First-principles data

GLLB-SC gives CdZnS2 (P3m1) a mean electron effective mass of 0.18 electron masses.
r²SCAN+rVV10 gives monoclinic Sn2Ge2SSe3 (Pm) a mean electron effective mass of 0.32 electron masses.